| Formula | Space group | Case | Theory | Remark | Result | experimental value |
|---|---|---|---|---|---|---|
| F-covered monoclinic ZrO2(-111), 18.0 F atoms/nm² | - | ligand transfer F* + AlCl(CH3)2 → CH3* + AlFCl(CH3), which hands CH3 to a top Zr atom (originally bonded to 5 F and 3 O), 1.33 nm² slab cell | ωB97M-V//r²SCAN+rVV10 | r2SCAN+rVV10 missed its lab check on barriers; a higher saddle may lie on the way; a lower path may exist; the barrier may be largely the molecule's release from another site; the starting site has a lower form; the surface is metastable, as it has a lower form | intrinsic activation energy (relative to the adsorbed reactant) 1.30 eV; E_TS relative to the separated reactants -0.19 eV; reverse barrier from the adsorbed products 0.99 eV; overall activation barrier including product desorption (maximum energy increase from any state to a subsequent one) 1.85 eV | - |
| gas-phase ligand exchange between TaCl5 and BH3 to form TaHCl4 and BH2Cl | - | - | r²SCAN-D4//ωB97X-D3(BJ) | not checked against measurements | ΔH_r(T = 298 K) 25.0 kJ mol⁻¹ | - |
| platinum silicide | Pnma | isolated [001] wire in vacuum, 0.76 nm in diameter,, 18 atoms/cell, cell formula Pt9Si9 | r²SCAN | partly reconstructed from the ideal cut | calculated band gap 0.08 eV | undoped PtSi (B31, Pnma): band gap = 0 eV (a metal, no gap) |
| gas-phase reaction CH2I2 → CHI2 + H | - | - | ωB97M-V//PBE0-D3(BJ) | - | bond dissociation enthalpy at 298 K 404.6 kJ mol⁻¹; Gibbs energy change on reaction at 298 K and 1 bar 368 kJ mol⁻¹; Gibbs energy change on reaction at 500 K and 1 bar 341 kJ mol⁻¹; Gibbs energy change on reaction at 700 K and 1 bar 314 kJ mol⁻¹ | - |
| H/Si(100)-(2×1) at one H per dimer atom | - | reaction Si-H* + SiH3Cl → Si-Cl* + SiH4, in-plane cell area 1.18 nm² | r²SCAN+rVV10 | - | r(Si–Cl) for the bond formed, product structure 2.08 Å | - |
| gaseous As(SiH3)2⁺ | - | rearranged, cation of: bis(silyl)arsenic | ωB97M-V//ωB97X-D3(BJ) | - | spin multiplicity of the lowest electronic state 1 | - |
| amorphous hydrogenated silicon carbonitride (a-SiCN:H) containing 39 at.% hydrogen (Si36N22C28H54 model) | - | reaction Si-H + CH3OH → Si-OCH3 + H2 of one molecule with one Si-H bond, cleavage of one 1.49 Å bond chosen for a low-lying transition state, between an attacked Si bonded to 1 H, 2 N and 1 C and a leaving H bonded to 1 Si | PBE0-D3(BJ) on r²SCAN+rVV10 geometries | the same calculation in r2SCAN+rVV10 missed its lab check on reaction energies; the glass is a bond-switching model | E(reacted glass) + E(gas-phase by-product) − E(pristine glass) − E(gas-phase reactant) -0.97 eV | - |
| the gas-phase dissociative ionization e⁻ + SiH2(NSi2H6) → SiH2⁺ + NSi2H6 + 2 e⁻ | - | - | r²SCAN-D4//ωB97X-D3(BJ) | not checked against measurements | 0 K thermochemical threshold energy 12.70 eV | - |
| TiO2 (anatase, (101) surface, no adsorbates) | - | ordered monolayer of the sulfonic acid C4H10O3S (R-SO3H → RSO3* + H*, R = butyl, H* on a surface anion), surface density 2.58 molecules per nm², 1 in each cell | rev-vdW-DF2 | not checked against measurements | per-molecule reaction energy ΔE_r (from the uncoated surface and gaseous reactant, ΔE_r < 0 favorable) -2.04 eV; monolayer formation energy per unit area from the uncoated surface and the gas (negative if favourable) -5.3 eV/nm² | - |
| MFM capacitor at V = 0 (film: Pca21 Hf0.5Zr0.5O2 (001), both electrodes: TiC (111) with C termination) | - | 8 cation planes thick, ordered alloy, rock-salt TiC strained to fit the film, single domain, polarization counted from cubic fluorite | r²SCAN+rVV10 | not checked against measurements; an electrode reconstructed; an interface reacted | ratio of the out-of-plane polarization in the middle of the film to that of the bulk 108 % | - |
| w-AlN:B with B at 16.7% of cation sites | - | (0001)-oriented film at +1% biaxial strain, single Al40B8N48 special quasirandom structure, monodomain | LDA | the same calculation in r2SCAN+rVV10 missed its lab check | effective piezoelectric coefficient d33,f of a clamped film along the film normal 4.68 pm/V | - |
| carbon-doped oxide (SiCOH) with one CH3 for every three Si (amorphous Si30C10O55H30 model) | - | reaction Si-O + HF → Si-F + H-O of one molecule with one Si-O bond, for one 1.63 Å Si–O bond chosen for its low-energy transition state, attacked Si coordinated by 4 O, leaving O by 2 Si, Si–O–Si angle 127° | PBE0-D3(BJ) on r²SCAN+rVV10 geometries | the glass is a bond-switching model | calculated supercell bandgap at the Γ point prior to insertion of the molecule 7.95 eV; calculated E_g(Γ) of the cell in the reactant complex 8.01 eV; calculated HOMO–LUMO gap of the transition-state cell at Γ 7.89 eV; calculated zone-center band gap of the reacted supercell 8.02 eV | - |
| gold | Fm-3m | unsupported (110) film with a thickness of 1.75 nm, made, thickness 12 ML, temperature 300 K, current direction [001] | r²SCAN | not checked against measurements | ballistic conductance normalised to width 16.7 G₀/nm; ballistic conductance normalised to cross-sectional area 0.740 ×10¹⁵ S/m²; conductance per unit cross section relative to bulk in the ballistic limit 0.853; electrical conductivity normalized to the bulk value for the same constant relaxation time 0.699 | - |
| formation of Nb(SiCl2F)F4 from NbF5 and SiCl2 via gas-phase insertion | - | - | ωB97X-D3(BJ) | - | 298 K reaction entropy at 1 bar -146.7 J/(mol K); ZPE contribution to the enthalpy of reaction 6.3 kJ mol⁻¹ | - |
| MgO | Fm-3m | V on Mg's site, neutral, 3 unpaired electrons, 1e20 defects/cm³ | r²SCAN + T-matrix and Boltzmann transport | this method missed its lab check; leaves out scattering by the defect's spin or reorientation | avg. phonon-defect relaxation rate 1/τ_def (f = 2 THz) 0.19 ns⁻¹; avg. phonon-defect relaxation rate 1/τ_def (f = 3 THz) 0.87 ns⁻¹; avg. phonon-defect relaxation rate 1/τ_def (f = 4 THz) 2.6 ns⁻¹; avg. phonon-defect relaxation rate 1/τ_def (f = 6 THz) 14 ns⁻¹; avg. phonon-defect relaxation rate 1/τ_def (f = 8 THz) 43 ns⁻¹; avg. phonon-defect relaxation rate 1/τ_def (f = 12 THz) 48 ns⁻¹ | - |
| beta-silicon nitride | - | germanium-hydrogen pair (Ge_Si–H_i), in the q = -1 charge state | r²SCAN | such values missed their lab check | initial-state N 1s core-level binding energy shift relative to the pristine crystal for an atom 1.7 Å from the defect center -1.13 eV; mean initial-state N 1s binding energy shift of 2 atoms at 1.8 Å from the defect centre, relative to the pristine crystal -1.17 eV; initial-state N 1s core-level binding energy shift relative to the pristine crystal for an atom 2.2 Å from the defect center -0.91 eV; mean initial-state Si 2p binding energy shift of 2 atoms at 2.8 Å from the defect centre, relative to the pristine crystal -0.68 eV; mean initial-state Si 2p binding energy shift of 4 atoms at 3.0 Å from the defect centre, relative to the pristine crystal -0.73 eV; initial-state Si 2p core-level binding energy shift relative to the pristine crystal for an atom 3.2 Å from the defect center -0.65 eV | - |
| ruthenium aluminide | Pm-3m | one Cl atom captured by the Ru monovacancy | r²SCAN+rVV10 on rescaled r²SCAN geometries | not checked against measurements | log₁₀(N_vac/N_host) for a trapped Cl fraction of 0.5 at T = 100 °C -51.3; log₁₀(N_vac/N_host) for a trapped Cl fraction of 0.5 at T = 400 °C -29.3; log₁₀(N_vac/N_host) for a trapped Cl fraction of 0.5 at T = 800 °C -19.1 | - |
| gas-phase dissociation BCl3(py) → BCl3 + pyridine | - | py: pyridine | B2GP-PLYP-D3(BJ)//ωB97X-D3(BJ) | not checked against measurements | bond strength (BDE, 0 K) 1.15 eV | - |
| bare monoclinic HfO2(-111) | - | ordered monolayer of the thiol C10H5F17S (R-SH → RS* + H*, R = 1H,1H,2H,2H-perfluorodecyl, H* on a surface anion), 3.44 molecules per nm², 3 per cell | rev-vdW-DF2 | not checked against measurements; protons moved, so the layer isn't quite the equation's product | per-molecule reaction energy ΔE_r (from the uncoated surface and gaseous reactant, ΔE_r < 0 favorable) -1.92 eV; monolayer formation energy per unit area from the uncoated surface and the gas (negative if favourable) -6.6 eV/nm² | - |
| gaseous GeMe2(OiPr) | - | name: isopropoxodimethylgermanium | ωB97M-V//ωB97X-D3(BJ) | not checked against measurements | adiabatic IE 6.15 eV | - |
| SiGe (F-43m) with Sb replacing 3.7% of the Si atoms (8.7×10²⁰ cm⁻³) | - | ordered alloy, neutral dopants in a periodic supercell, undoped r2SCAN lattice parameters, without SOC | r²SCAN | not checked against measurements | Fermi energy measured from the bottom of the conduction band 0.259 eV | - |
| amorphous InGaZnO4 (cooled at 270 K/ps) | - | O atom (bonded to 2 In and 1 Zn; 3.39 Å from the defect) at an O vacancy (charge 0; the missing O was bonded to 1 In and 3 Zn; nearest metals In at 1.4 Å, Zn at 1.7 Å, Zn at 2.1 Å, Zn at 2.4 Å and Ga at 3.7 Å) | r²SCAN | not checked against measurements; a learned potential made the glass; with the core hole its sign may differ | O 1s binding energy shift in the initial-state approximation, relative to the O mean in the pristine film 0.04 eV; O 1s binding energy shift in the initial-state approximation, relative to the same atom without the defect 0.37 eV | - |
| ZrNiH3 | Cmcm | r2SCAN structure, axes a < c < b | HSE06 + Boltzmann transport with a constant mean free path | the same calculation in r2SCAN missed its lab check | apparent carrier concentration from the magnitude of the mean Hall coefficient at 295 K 29.2 ×10²² cm⁻³; Hall mobility at 295 K divided by the mean free path in nm 0.141 cm² V⁻¹ s⁻¹ | - |
| Σ3 (110) twist grain boundary in bcc Mo | - | - | r²SCAN | - | nearest-neighbor Mo-Mo distance (shortest) 2.70 Å | - |